Calculated properties

When Ba$_{2}$C$_{6}$CaN$_{6}$O$_{6}$ (R$\bar{3}$) is calculated with r2SCAN meta-GGA, the net magnetization is 0.00 μB/atom.

We ran r2SCAN meta-GGA on SrTiNb2N5 (P21/c) and found that its net magnetization is 0.00 μB/atom.

We ran MS2 on half-Heusler BiNiY (F$\bar{4}$3m) and found that its net magnetization is 0.00 μB/atom.

We ran r2SCAN+rVV10 on BaBiCs (P$\bar{6}$2m) and found that its net magnetization is 0.00 μB/atom.

We ran r2SCAN meta-GGA on SrSnO (P4/mmm) and found that its net magnetization is 0.00 μB/atom.

When AgBi$_{2}$Cs$_{4}$Na (C2/m) is calculated with r2SCAN meta-GGA, the net magnetization is 0.00 μB/atom.

We ran r2SCAN meta-GGA on NbRuIn2Sn3 (Cmce) and found that its net magnetization is 0.00 μB/atom.

When C$_{4}$Sb (C2/m) is calculated with r2SCAN+rVV10, the net magnetization is 0.00 μB/atom.

When wurtz-stannite Cu$_{2}$MgS$_{4}$Si is calculated with r2SCAN meta-GGA, the net magnetization is 0.00 μB/atom.

We ran r2SCAN meta-GGA on IrO$_{6}$Pt$_{2}$ (Pmn2$_{1}$) and found that its net magnetization is 0.00 μB/atom.

When CuFe$_{3}$Sc$_{4}$Sn$_{4}$ (Pm) is calculated with r2SCAN meta-GGA, the net magnetization is 0.00 μB/atom.

We ran DFT (PBEsol) on B$_{2}$Fe$_{2}$Y (I4/mmm) and found that its net magnetization is 0.00 μB/atom.

When CoRhTe$_{6}$Zr (P2$_{1}$/m) is calculated with r2SCAN+rVV10 (remark: the magnetic order is undecided), the net magnetization is 0.04 μB/atom.

When baria (I4/m) is calculated with r2SCAN meta-GGA, the net magnetization is 0.00 μB/atom.

When MgP$_{2}$Zn$_{2}$ (P$\bar{3}$m1) is calculated with LAK, the net magnetization is 0.00 μB/atom.

When sarcopside-type trinickel bis(orthophosphate) is calculated with r2SCAN+U (remark: the magnetic order is undecided), the net magnetization is 0.15 μB/atom.

We ran r2SCAN meta-GGA on Hf$_{4}$La$_{3}$N$_{3}$ (P2$_{1}$/m) (remark: the magnetic order is undecided) and found that its net magnetization is 0.01 μB/atom.

We ran r2SCAN+U on Ni4Fe2O11 (R3m) and found that its net magnetization is 0.00 μB/atom.

We ran r2SCAN meta-GGA on AlCuPt$_{2}$ (I4/mmm) and found that its net magnetization is 0.00 μB/atom.

When As$_{2}$CdSn$_{2}$ (R3m) is calculated with r2SCAN+rVV10, the net magnetization is 0.00 μB/atom.

When MoN9 (I4/m) is calculated with r2SCAN meta-GGA, the net magnetization is 0.00 μB/atom.

When B$_{2}$Fe$_{6}$Ga (Immm) is calculated with r2SCAN meta-GGA, the net magnetization is 1.60 μB/atom.

We ran r2SCAN+rVV10 on C$_{2}$HfO$_{5}$ (I$\bar{4}$m2) and found that its net magnetization is 0.00 μB/atom.

When MgB2O4 (C222) is calculated with r2SCAN meta-GGA, the net magnetization is 0.00 μB/atom.